Calculated properties

- Ga2SnI6 (space group R3), sheet, 1 layer: HISS mean electron mass 0.67 electron masses
- RbScO2 (space group I-42d): SCAN+rVV10 mean electron mass 0.45 electron masses
- BaSb2B2O7 (space group R32): PBEsol mean electron mass 0.63 electron masses
- LiZrPtGa (space group F-43m): BEEF-vdW mean electron mass 1.75 electron masses
- BeZn3TeS3 (space group R3m): SCAN+rVV10 mean electron mass 0.27 electron masses
- Pb3SSe2 (space group P21/m): OFR2 (remark: doubtful) mean electron mass 0.15 electron masses
- monoclinic K<sub>2</sub>Na<sub>2</sub>Ag<sub>2</sub>SbBi (space group Pm): PBEsol mean electron mass 0.21 electron masses
- MgTl2SiTeSe3 (space group Cm): PBEsol mean electron mass 0.28 electron masses
- Sn2Ge6Se3STe4 (space group Pm): r2SCAN (remark: doubtful) mean electron mass 0.30 electron masses
- AgLaCdF6 (space group P-6): HSE06 mean electron mass 0.51 electron masses
- SrCaTi2F12 (space group R-3m): PBEsol mean electron mass 4.68 electron masses
- tetragonal Cs<sub>2</sub>SnBr<sub>4</sub>I<sub>2</sub> (space group I4/mmm): M06-SX mean electron mass 0.36 electron masses